| crystal | case | method | remark | result |
|---|---|---|---|---|
| amorphous SiO2 surface with an OH density of 4.1 nm⁻² | reaction [C4H7O2]* + MoCl5 → Cl* + [C4H7O2]MoCl4 at a full inhibitor layer of butanoic acid (bound by nPrCOOH + OH* → C4H7O2* + H2O; 3.4 per nm²), slab cell with a surface area of 1.45 nm² | r2SCAN+rVV10 | not checked against measurements; an unconfirmed saddle; one patch of a glass that a learned potential made; the slab has a lower form | ΔE_TS (vs. separated reactants) 0.63 eV; E_TS − E_IS, with the adsorbed state as initial state (IS) 1.90 eV |
| bare Ru(0001) surface | reaction Ru(PhEt)(Et-chd) → Ru(PhEt)* + Et-chd* (Ru(PhEt)(Et-chd) = (1-ethyl-1,4-cyclohexadiene)(ethylbenzene)ruthenium) at a full inhibitor layer of acetic acid (bound by AcOH → C2H3O2* + ½ H2; 7.6 per nm²), slab cell with a surface area of 1.57 nm² | r2SCAN+rVV10 | not checked against measurements; a structure isn't fully relaxed; a surface atom is drawn up, over an unknown barrier; from a constrained structure, not a true saddle; its electronic state is in doubt | ΔE_TS (vs. separated reactants) 5.97 eV; E_TS − E_IS, with the adsorbed state as initial state (IS) 6.51 eV; E_TS(inhibited) − E_TS(uninhibited), each at its best site 8.08 eV |